When Cl2InK in #166 is calculated with mTASK, the calculated smallest direct gap is 2.853 eV.
We ran PET-MAD-S 1.6 (machine-learned potential) on TlNaAg2Se2 in P-3m1 and found that its formation energy is -0.52 eV/atom.
When ordered Mg0.75Hg0.25Te in #215 is calculated with LDA, the volume is 32.5 Å³/atom.
When BaLi2Te2 in #139 is calculated with r²SCAN, the hole mass (harmonic mean over directions) is 0.539 m_e.
When Ir4Ga3Ge in P4/mmm is calculated with HSE06, the formation energy is -0.45 eV/atom.
We ran rVV10 on AsBrS in #2 and found that its mean electron effective mass is 0.33 m_e.
When AsGa4N3 in #25 is calculated with HSEsol, the lowest optical phonon at the zone centre (negative if imaginary) is 89.55 cm⁻¹.
When Al2TeSe4 in I4/m (-1% uniaxial strain along [110]) is calculated with PBEsol+D3(BJ), the energy relative to the unstrained cell is 0.454 meV/atom and the uniaxial stress, positive in tension is -0.602 GPa.
We ran PET-OMat-S (machine-learned potential) on Al2As3In2Sb in #8 and found that its volume is 27.9 Å³/atom.
We ran PBEsol+SOC on Ge3PbSi2Sn4 in #160 and found that its density of states within about 0.4 eV of the Fermi level is 0.143 states/eV per atom.
When As3Pd4SbSr4 in #44 is calculated with optB88-vdW (remark: doubtful), the density of states within about 0.4 eV of the Fermi level is 0.676 states/eV per atom.
We ran PET-OMat-S+D3(BJ) (machine-learned potential) on calcium perrhenate in #164 and found that its lowest optical phonon at the zone centre (negative if imaginary) is 68.71 cm⁻¹.